* SrGa2SeS3 (space group Fddd): r2SCAN, averaged at 300 K, over all directions mean hole effective mass m_h* 1.16 m₀
* AlPt4Zn11 (space group P4/mmm): r2SCAN net magnetization 0.00 μB/atom
* Hf5Hg3Re3 (space group P4/nmm): r2SCAN bulk elastic modulus 137 GPa
* CuO2Ti4 (space group P63/mmc), (10-13) face: r2SCAN surface energy γ 1.65 J/m²
* C3N12Nd8 (space group P21/m): HSE06 (remark: 4f levels left out) calculated VBM–CBM gap 2.15 eV
* Ge3Ir2Te3 (space group R-3): r2SCAN mean atomic volume 22.9 Å³ per atom
* Bi3ScS6 (space group R-3), (10-10) surface: r2SCAN+rVV10 surface energy γ 0.48 J/m²
* silicon: HSE06 calculated VBM–CBM gap 1.13 eV; vs experiment: band gap 1.12 eV (298 K)
* dicalcium nitride (space group R-3m): r2SCAN+rVV10 crystal density 2.20 g/cm3, energy relative to competing phases -78 meV per atom, energy of cohesion 4.01 eV per atom, electronic DOS g(E_F) 0.27 per eV per atom
* Al2F3H6Na3 (space group P63/m): r2SCAN+rVV10 net magnetization 0.00 μB/atom
* cadmium germanium nitride (space group Pna21): the study of doping limits (r2SCAN, against HSE06's band edges) Fermi-level limit for hole doping, measured upward from the top of the valence band 1.43 eV, n-type dopability limit below the conduction-band minimum (CBM) -1.15 eV, larger of the doping-limit offsets E_C − E_lim(n) and E_lim(p) − E_V 1.43 eV
* Nb4O9 (space group P4/m): r2SCAN mean atomic volume 16.0 Å³ per atom
* C3Ta2V (space group C2/m): r2SCAN highest magnetic moment on any atom 0.83 μB, μ_0M_s 0.00 T, Fermi-level spin polarization magnitude 0.00 %, energetic preference for ferromagnetism over the lowest-lying alternative ordering -27 meV per magnetic atom
* tin dioxide (space group P21/c): r2SCAN+rVV10 crystal density 7.04 g/cm3, energy relative to competing phases 13 meV per atom, energy of cohesion 4.99 eV per atom; vs experiment: SnO2 (P42/mnm): cohesive energy 1381.1 kJ/mol (atomisation enthalpy at 298 K); SnO2 (cassiterite, P42/mnm): density 6.99 g/cm³ (gem-quality mineral)
* CsI3Zn (space group Cmc21): r2SCAN+rVV10 bulk elastic modulus 12 GPa
* lanthanum oxynitrate (space group P-62c): r2SCAN rigidity modulus 36 GPa, E-modulus 94 GPa
* Cu7O12Y (space group Im-3), (211) face: r2SCAN (remark: may be polar) surface energy γ 1.43 J/m²
* Ca2LiRh2 (space group Immm): r2SCAN crystal density 4.73 g/cm3, energy relative to competing phases -3 meV per atom, energy of cohesion 3.65 eV per atom, electronic DOS g(E_F) 0.35 per eV per atom
* O2RbY (space group R-3m), (10-14) face: r2SCAN+rVV10 VBM depth below vacuum 3.83 eV
* N29O6Sc34Sr (space group I4/m): r2SCAN crystal density 4.39 g/cm3, energy relative to competing phases 26 meV per atom, energy of cohesion 6.59 eV per atom, electronic DOS g(E_F) 0.14 per eV per atom
* Al2Tb3 (space group P42/mnm): r2SCAN crystal density 6.77 g/cm3, energy relative to competing phases 18 meV per atom, electronic DOS g(E_F) 0.71 per eV per atom; vs experiment: Al2Tb3 (phase not stated): density 6.833 g/cm³ (X-ray density)
* Al4As2Se3 (space group Imm2): HSE06 calculated E_g (direct) 2.15 eV, calculated band-gap energy (incl. SOC) 2.14 eV
* B4Cr4Ga (space group Pmmn): r2SCAN highest magnetic moment on any atom 0.75 μB, μ_0M_s 0.00 T, Fermi-level spin polarization magnitude 0.00 %, energetic preference for ferromagnetism over the lowest-lying alternative ordering -31 meV per magnetic atom
* AuHf2Ti9O24 (space group P2): HSE06 net magnetization 0.00 μB/atom